r2SCAN gives AgCu7 (P2/m) a lattice constant a of 4.469 Å, a lattice constant b of 2.604 Å and a lattice constant c of 8.553 Å.